Simulation summary

Pt5PbP(112) surface (P4/mmm) by r2SCAN meta-GGA => surface energy 1.04 J/m2
TlCd2Cl7(01-18) surface (R-3m) by r²SCAN+rVV10 (remark: perhaps lowered by a distortion) => surface energy 0.18 J/m2